compound	case	theory	remark	result
a-SiO₂ (4.1 OH/nm²)	reaction O-[C4H12NSi]* + HfCp(OMe)3 → O-Hf(C5H5)(OMe)2* + [C4H12NSi]OMe (HfCp(OMe)3 = (cyclopentadienyl)trimethoxohafnium) at a full inhibitor layer of bis(dimethylamino)dimethylsilane (bound by SiMe2(NMe2)2 + H* → SiC4H12N* + C2H7N; 2.1 per nm²), cell footprint 1.45 nm²	rev-vdW-DF2//r2SCAN+rVV10	not checked against measurements; an unconfirmed saddle; one patch of a glass that a learned potential made; the slab has a lower form	saddle-point energy relative to the isolated reactants 1.12 eV; activation barrier relative to the adsorbed state 1.73 eV
bare Ru(0001) slab	reaction MoO2Cl2 → MoOCl2* + O* at a full inhibitor layer of acetic acid (bound by AcOH → C2H3O2* + ½ H2; 7.6 per nm²), less one molecule per cell,, cell footprint 1.57 nm²	optB88-vdW//r2SCAN+rVV10	not checked against measurements; an unconfirmed saddle	saddle-point energy relative to the isolated reactants -0.06 eV; transition-state destabilization by the inhibitor (positive if raised), inhibited minus uninhibited surface at their respective best sites 2.41 eV
NH₂/NH-terminated amorphous Si₃N₄ (4.3 NH₂/nm², 4.3 NH/nm²)	reaction N-H* + HfCl4 → N-HfCl3* + HCl at a full inhibitor layer of benzenethiol (bound by PhSH + NH2* → C6H5S* + NH3; 3.4 per nm²), cell footprint 1.16 nm²	ωB97M-V//r2SCAN+rVV10	not checked against measurements; its edge-sharing tetrahedra may be unusually reactive; one patch of a glass that a learned potential made; the slab has a lower form	saddle-point energy relative to the isolated reactants 1.29 eV; activation barrier relative to the adsorbed state 1.84 eV; transition-state destabilization by the inhibitor (positive if raised), inhibited minus uninhibited surface at their respective best sites 2.62 eV; adsorbed-product state energy with respect to the isolated reactants 1.20 eV; overall energy change of reaction from isolated reactants to isolated products 1.40 eV
a-Al₂O₃ (7.2 OH/nm²)	reaction O-H* + MoCl5 → O-MoCl4* + HCl at a full inhibitor layer of (dimethylamino)trimethylsilane (bound by SiMe3(NMe2) + H* → SiC3H9* + C2H7N; 2.7 per nm²), less one molecule per cell,, cell footprint 1.11 nm²	optB88-vdW//r2SCAN+rVV10	not checked against measurements; one patch of a glass that a learned potential made; the slab has a lower form	saddle-point energy relative to the isolated reactants -1.51 eV; activation barrier relative to the adsorbed state 0.04 eV; transition-state destabilization by the inhibitor (positive if raised), inhibited minus uninhibited surface at their respective best sites -0.29 eV; adsorbed-product state energy with respect to the isolated reactants -2.08 eV; overall energy change of reaction from isolated reactants to isolated products -1.55 eV
bare W(110) slab	reaction [C2H3O2]* + Hf(NO3)4 → NO3* + [C2H3O2]Hf(NO3)3* at a full inhibitor layer of acetic acid (bound by AcOH → C2H3O2* + ½ H2; 7.4 per nm²), cell footprint 1.48 nm²	optB88-vdW//r2SCAN+rVV10	not checked against measurements; from a constrained structure, not a true saddle	saddle-point energy relative to the isolated reactants 3.43 eV